DFT results

At the r²SCAN level, tetragonal Sr₃Ni₂H₉ (I4/mmm) shows a H₂ removal energy averaged over the entire H₂ content of 1.57 eV per molecule and a total mass fraction releasable as H₂ of 2.33 %.
At the r²SCAN level, orthorhombic KLiBeH₄ (Pnma) shows a H₂ removal energy averaged over the entire H₂ content of 1.29 eV per molecule and a total mass fraction releasable as H₂ of 6.82 %.
At the r²SCAN level, tetragonal Cs₂MgH₄ (I4/mmm) shows a H₂ removal energy averaged over the entire H₂ content of 1.16 eV per molecule and a total mass fraction releasable as H₂ of 1.37 %.
At the r²SCAN level, monoclinic Sr₆Mg₇H₂₆ (C2/m) shows a H₂ removal energy averaged over the entire H₂ content of 1.32 eV per molecule and a total mass fraction releasable as H₂ of 3.63 %.
According to r²SCAN, cubic potassium magnesium hydride (KMgH₃) (Pm3̄m) has a H₂ removal energy averaged over the entire H₂ content of 1.20 eV per molecule and a total mass fraction releasable as H₂ of 4.55 %.
According to r²SCAN, rhombohedral LiFeAlH₆ (R3) (remark: the crystal is unstable) has a H₂ removal energy averaged over the entire H₂ content of -0.07 eV per molecule.
At the r2SCAN+rVV10 level, tetragonal sodium aluminum hydride (NaAlH₄) (I4₁/a) shows a H₂ removal energy averaged over the entire H₂ content of 0.66 eV per molecule.
At the r²SCAN level, rhombohedral LiMgAlH₆ (R3) shows a H₂ removal energy averaged over the entire H₂ content of 0.63 eV per molecule and a total mass fraction releasable as H₂ of 9.41 %.
At the r²SCAN level, LiYRuH6 (F-43m) shows a H₂ removal energy averaged over the entire H₂ content of 1.65 eV per molecule and a total mass fraction releasable as H₂ of 2.98 %.
At the r²SCAN level, orthorhombic Li₃RhH₄ (Cmcm) shows a H₂ removal energy averaged over the entire H₂ content of 1.66 eV per molecule and a total mass fraction releasable as H₂ of 3.16 %.
At the r²SCAN level, tetragonal Rb₃ZnH₅ (I4/mcm) shows a H₂ removal energy averaged over the entire H₂ content of 1.08 eV per molecule and a total mass fraction releasable as H₂ of 1.54 %.
At the r²SCAN level, trigonal KFeAlH₆ (P312) shows a H₂ removal energy averaged over the entire H₂ content of 0.51 eV per molecule and a total mass fraction releasable as H₂ of 4.73 %.